DFT results

crystal	functional	remark	result
breakdown of CHCHO already adsorbed on iridium (211) into HCO* and CH*	optB88-vdW//rev-vdW-DF2	the same calculation in rev-vdW-DF2 missed its lab check	forward activation barrier from the adsorbed reactant 1.07 eV
reaction Pt(MeCp)(CH2)(CH3)2* → Pt(MeCp)(CH3)2* + CH2* on Si-terminated PtSi(011) (axes b < a < c)	rev-vdW-DF2	this method missed its lab check; the barrier may be far too high, as the path may not begin at the reactant's lowest pose	forward activation barrier from the adsorbed reactant 1.31 eV
SiSiSi* → Si2* + Si* on Rh(211)	rev-vdW-DF2	this method missed its lab check; an adsorbate's atoms are at most weakly bonded to each other; the barrier may be too low, as DFT didn't follow the whole path	forward activation barrier from the adsorbed reactant 0.50 eV
SiH(CH3)3* → Si(CH3)3* + H* on Ru(0001)	rev-vdW-DF2	this method missed its lab check; it probably has a faster way to split; the saddle is mainly another motion than the bond's breaking	forward activation barrier from the adsorbed reactant 0.14 eV; saddle-point energy with respect to the gaseous reactant -0.29 eV